Calculated properties

1. clean W(110), reaction Ru(acac)2(CO)2 → C12H13O6Ru* + H* (by C-H scission; Ru(acac)2(CO)2 = bis(acetylacetonato)dicarbonylruthenium), in-plane cell area 1.48 nm², pressure of the gas 10 Pa: transition-state theory on rev-vdW-DF2//r2SCAN+rVV10 (remark: this method missed its lab check on sticking probabilities; a lower path may exist) log10 of the reverse rate constant in s⁻¹ (250 °C) 4.6, log10 of the reaction probability per collision (250 °C) 0.0